{"formula": "Sc₄Pd₂AuGa", "sg": "R3̄m", "xc": "r²SCAN", "DOS near EF (about ±0.4 eV) [states/eV per atom]": 0.648}
{"formula": "TiRuO₃", "sg": "P2₁/m", "xc": "SOGGA", "theoretical minimum direct energy gap [eV]": 0.672}
{"formula": "ordered Sn₀.₅Ge₀.₅O₂", "sg": "Pmmm", "xc": "DFT-LDA", "remark": "doubtful: it includes the strain energy of another functional's geometry", "E_f [eV atom⁻¹]": -1.85}
{"formula": "Ni2Cu7", "sg": "P-31m", "xc": "EAM (force field)", "GH [GPa]": 55.74, "polycrystalline Young's modulus (Hill) [GPa]": 148.5, "stiffness matrix element C11 [GPa]": 244.6, "stiffness matrix element C12 [GPa]": 109.4, "stiffness matrix element C13 [GPa]": 87.86, "stiffness matrix element C33 [GPa]": 269.6}
{"formula": "TlGaF₆", "sg": "R3̄", "case": "Si dopant on a Ga site (SiGa), substitution level 1/4", "xc": "HSE", "remark": "doubtful: it includes the strain energy of another functional's geometry", "substitution energy E_sub [eV]": -2.12}
{"formula": "NiV2F12", "sg": "P-1", "xc": "r2SCAN+rVV10", "remark": "doubtful", "me* [m₀]": 6.67}
{"formula": "Bi2Se2Te", "sg": "R3m", "case": "sheet, 1 layer", "xc": "r2SCAN+D4", "me* [m₀]": 0.12}
{"formula": "HfWN", "sg": "P3m1", "xc": "vdW-DF3-opt1", "DOS near EF (about ±0.4 eV) [states/eV per atom]": 0.370}
{"formula": "ScTaO₄(100) slab", "sg": "Pmn2₁", "case": "3.9-Å-thick slab", "xc": "HSE", "mean nearest-neighbor separation [Å]": 1.859, "slab thickness d between the centres of the outermost atoms [Å]": 2.455, "separation of the closest pair of atoms [Å]": 1.834}
{"formula": "PtNi₃Si₄", "sg": "P2₁/m", "case": "Zn dopant on a Si site (ZnSi) (next to 6 Ni and 2 Si), substitution level 1/16", "xc": "SevenNet-l3i5 (machine-learned potential)", "substitution energy E_sub [eV]": 0.25}
{"formula": "SrCoGa₅", "sg": "P4/mmm", "case": "Ba dopant on a Sr site (BaSr), substitution level 1/4", "xc": "HSE", "DOS near EF (about ±0.4 eV) [states/eV per atom]": 0.329}
{"formula": "Ni₄Au₃(100) slab", "sg": "I4/mmm", "case": "4.1-Å-thick slab", "xc": "PET-OMat-S (machine-learned potential)", "E_surf [J/m2]": 1.49}
{"formula": "Pd6Se7Cl", "sg": "Pm", "case": "far pair", "xc": "revTPSS", "DOS near EF (about ±0.4 eV) [states/eV per atom]": 0.561}
{"formula": "In2Ga4PAs5", "sg": "Cm", "case": "neutral Ga vacancy (site 3 of 4), 36-atom cell", "xc": "DFT-LDA", "theoretical ε(lowest unoccupied) − ε(highest occupied) [eV]": 0.000}
{"formula": "TmSeO₃Cl", "sg": "Pnma", "xc": "HSE", "net magnetization [μB/atom]": 0.33}
{"formula": "Ag", "sg": "Fm-3m", "case": "Pt substituting for Ag, 3.7% Pt", "xc": "optB88-vdW", "remark": "doubtful", "DOS near EF (about ±0.4 eV) [states/eV per atom]": 0.334}